{"formula": "tetragonal ordered Cd₀.₈Zn₀.₂Se", "sg": "I4̄m2", "case": "+0.8% uniaxial strain along [001]", "xc": "r²SCAN", "lattice constant a [Å]": 4.243, "lattice constant c [Å]": 30.68, "density [g/cm³]": 5.471, "mean distance to the nearest neighbour [Å]": 2.603, "shortest distance from Zn to its first shell of neighbours [Å]": 2.494, "longest distance from Zn to its first shell of neighbours [Å]": 2.494}
{"formula": "MgBi2O5", "sg": "Cmcm", "case": "at 3 GPa", "xc": "GGA-PBEsol", "volume [Å³ per atom]": 15.1}
{"formula": "orthorhombic Se", "sg": "Pmma", "case": "-3% biaxial strain in the (001) plane", "xc": "r2SCAN+D3(BJ)", "remark": "doubtful", "energy relative to the unstrained cell [meV/atom]": 22.78}
{"formula": "orthorhombic CuSn₂O₃", "sg": "Cmm2", "xc": "r²SCAN", "energy of formation [eV per atom]": -1.09}
{"formula": "hexagonal Ir₆LaLuB₄", "sg": "P6/mmm", "case": "+1.5% uniaxial strain along [0001]", "xc": "GGA-PBE", "volume [Å³ per atom]": 13.9}
{"formula": "trigonal BeCdSSe", "sg": "P3m1", "xc": "PET-MAD-S 1.6+D3(BJ) (machine-learned potential)", "bulk modulus [GPa]": 64}
{"formula": "orthorhombic NiCo₂RuSi₈", "sg": "Cmmm", "case": "at 10 GPa", "xc": "r²SCAN", "volume [Å³ per atom]": 12.7}
{"formula": "Pt₂Hf₂Se₃S₅", "case": "two-dimensional structure, +0.75% biaxial strain in its plane", "xc": "GGA-PBEsol", "mean electron mass [electron masses]": 0.69}